DFT results

| Compound | Space group | Case | Theory | Remark | Result |
|---|---|---|---|---|---|
| ferrite (Fe) | - | (111) face, 8.2 Å thick film | GGA-PBE | - | average nearest-neighbor distance 2.397 Å; film thickness (nucleus to nucleus) 7.199 Å; shortest interatomic distance d_min 2.366 Å |
| MnP-type IrSi | - | (001) face, 12.5 Å thick film | GGA-PBEsol | - | average nearest-neighbor distance 2.391 Å; film thickness (nucleus to nucleus) 11.35 Å; shortest interatomic distance d_min 2.375 Å |
| ZrSSe | P3m1 | sheet, 3 layers | rev-vdW-DF2 | - | average nearest-neighbor distance 2.609 Å; thickness excluding van der Waals radii 15.07 Å; mean interlayer distance 6.019 Å |
| HfSnO4 | Cmmm, #65 | (010) face, 13.8 Å thick film | GGA-PBE | - | average nearest-neighbor distance 2.036 Å; film thickness (nucleus to nucleus) 13.29 Å; shortest interatomic distance d_min 1.974 Å |
| β-tin Si | I41/amd, #141 | (110) face, 6.7 Å thick film | GGA-PBEsol | - | average nearest-neighbor distance 2.433 Å; film thickness (nucleus to nucleus) 5.054 Å; shortest interatomic distance d_min 2.433 Å |
| A-type Y2O3 | - | (11-20) face, 3.7 Å thick film | GGA-PBE | - | average nearest-neighbor distance 2.121 Å; film thickness (nucleus to nucleus) 2.068 Å; shortest interatomic distance d_min 2.097 Å |
| Ti2Ga | P63/mmc, #194 | (10-10) face, 3.9 Å thick film | GGA-PBEsol | - | average nearest-neighbor distance 2.590 Å; film thickness (nucleus to nucleus) 2.558 Å; shortest interatomic distance d_min 2.536 Å |
| GaAs | R-3m, #166 | (0001) face, 6.7 Å thick film | r²SCAN | - | average nearest-neighbor distance 2.371 Å |
| rock-salt ZnO | Fm-3m | (001) surface, 8.5 Å film | GGA-PBEsol | - | average nearest-neighbor distance 2.121 Å; film thickness (nucleus to nucleus) 6.442 Å; shortest interatomic distance d_min 2.107 Å |
| CsCl-type TaMo | - | (110) face, 13.6 Å thick film | GGA-PBEsol | - | average nearest-neighbor distance 2.729 Å; film thickness (nucleus to nucleus) 11.23 Å; shortest interatomic distance d_min 2.692 Å |
| BaCa | Pm-3m | (110) surface, 19.6 Å film | GGA-PBEsol | - | average nearest-neighbor distance 3.932 Å; film thickness (nucleus to nucleus) 16.58 Å; shortest interatomic distance d_min 3.858 Å |
| rock-salt SnSe | Fm-3m | (001) surface, 12.0 Å film | GGA-PBE | - | average nearest-neighbor distance 2.767 Å; film thickness (nucleus to nucleus) 9.032 Å; shortest interatomic distance d_min 2.762 Å |
| Sb4SeTe5 | P2/m, #10 | freestanding sheet, 2-layer slab | r2SCAN+D3(BJ) | - | average nearest-neighbor distance 2.993 Å; thickness excluding van der Waals radii 17.67 Å; mean interlayer distance 10.31 Å |
| Zr2NbCN2 | Imm2, #44 | (010) face, 9.1 Å thick film | r²SCAN | - | average nearest-neighbor distance 2.175 Å; film thickness (nucleus to nucleus) 6.948 Å; shortest interatomic distance d_min 2.045 Å |
| Mg4ZnS5 | C2/m, #12 | (100) face, 21.2 Å thick film | GGA-PBE | - | average nearest-neighbor distance 2.487 Å; film thickness (nucleus to nucleus) 20.67 Å; shortest interatomic distance d_min 2.268 Å |
| CdZnSe2 | Cm, #8 | (010) face, 6.2 Å thick film | GGA-PBEsol | - | average nearest-neighbor distance 2.451 Å; film thickness (nucleus to nucleus) 4.607 Å; shortest interatomic distance d_min 2.369 Å |
| W2Si3Ge | Amm2, #38 | (010) face, 4.6 Å thick film | GGA-PBE | - | average nearest-neighbor distance 2.571 Å; film thickness (nucleus to nucleus) 3.214 Å; shortest interatomic distance d_min 2.534 Å |
| α-NiS | - | (11-20) face, 8.5 Å thick film | r²SCAN | - | average nearest-neighbor distance 2.241 Å; film thickness (nucleus to nucleus) 6.926 Å; shortest interatomic distance d_min 2.185 Å |
| Ge2SbBiSe5 | P3m1 | sheet, 1 layer | rev-vdW-DF2 | - | average nearest-neighbor distance 2.824 Å; thickness excluding van der Waals radii 13.54 Å; length of lattice vector a 4.042 Å |
| trigonal Te | P3121 | (0001) surface, 15.9 Å film | LDA | - | average nearest-neighbor distance 2.843 Å; film thickness (nucleus to nucleus) 13.10 Å |
| LaFePtSi2 | I-4m2, #119 | (100) face, 4.1 Å thick film | GGA-PBE | doubtful | average nearest-neighbor distance 2.374 Å; film thickness (nucleus to nucleus) 2.644 Å; shortest interatomic distance d_min 2.320 Å |
| Si2CGe | Cm, #8 | (010) face, 5.1 Å thick film | GGA-PBEsol | - | average nearest-neighbor distance 1.991 Å; film thickness (nucleus to nucleus) 4.562 Å; shortest interatomic distance d_min 1.789 Å |
| FeSi-type AuBe | - | (001) face, 4.7 Å thick film | GGA-PBEsol | - | average nearest-neighbor distance 2.324 Å; film thickness (nucleus to nucleus) 2.728 Å; shortest interatomic distance d_min 2.324 Å |
| InGaTe2 | R-3m, #166 | (11-20) face, 6.3 Å thick film | LDA | - | average nearest-neighbor distance 2.781 Å; film thickness (nucleus to nucleus) 5.266 Å; shortest interatomic distance d_min 2.528 Å |
| CrB-type NiB | - | (001) face, 7.5 Å thick film | GGA-PBE | - | average nearest-neighbor distance 1.934 Å; film thickness (nucleus to nucleus) 5.835 Å; shortest interatomic distance d_min 1.777 Å |
| Heusler TiFe2Sn | Fm-3m | (110) surface, 8.4 Å film | GGA-PBEsol | doubtful | average nearest-neighbor distance 2.449 Å; film thickness (nucleus to nucleus) 6.898 Å; shortest interatomic distance d_min 2.372 Å |
| Mo2WTe6 | - | freestanding sheet | GGA-PBEsol | - | average nearest-neighbor distance 2.701 Å; thickness excluding van der Waals radii 3.609 Å; length of lattice vector a 6.037 Å; mean Mo–neighbor distance (6 nearest neighbors) 2.701 Å; mean W–neighbor distance (6 nearest neighbors) 2.707 Å |
| PdNiBi2 | P-3m1, #164 | (11-20) face, 8.4 Å thick film | GGA-PBEsol | - | average nearest-neighbor distance 2.640 Å; film thickness (nucleus to nucleus) 6.300 Å; shortest interatomic distance d_min 2.580 Å |
| InScO3 | C2/m | (100) surface, 11.6 Å film | GGA-PBE | - | average nearest-neighbor distance 2.070 Å; film thickness (nucleus to nucleus) 10.12 Å; shortest interatomic distance d_min 2.000 Å |
| periclase (MgO) | - | (110) face, 6.0 Å thick film | GGA-PBE | - | average nearest-neighbor distance 2.011 Å; film thickness (nucleus to nucleus) 4.414 Å; shortest interatomic distance d_min 2.004 Å |
| Zn2Sn2Se3Te3 | Cm, #8 | freestanding sheet, 2-layer slab | PBE+D3(BJ) | - | average nearest-neighbor distance 2.597 Å; thickness excluding van der Waals radii 12.58 Å; mean interlayer distance 7.154 Å |
| Rh2O3(II)-type In2O3 | - | (010) face, 5.6 Å thick film | GGA-PBE | - | average nearest-neighbor distance 2.095 Å; film thickness (nucleus to nucleus) 4.815 Å; shortest interatomic distance d_min 2.019 Å |